Calculated properties

formula; theory; remark; shortest Si-Si bond length at the adsorbate/surface interface [Å]; shortest I–Ti bond length between adsorbate and surface [Å]; shortest I–Si bond length between adsorbate and surface [Å]; internal C-H bond length of the adsorbate [Å]; internal C-Si bond length of the adsorbate [Å]; largest Si-I bond length inside the adsorbate [Å]
SiI3CH3* on Si-terminated TiSi(210) (cell axes b < c < a); rev-vdW-DF2; "an adsorbate has partly split; some starts fell apart, so it may be short-lived"; 2.44; 2.86; 3.13; 1.10; 1.90; 2.97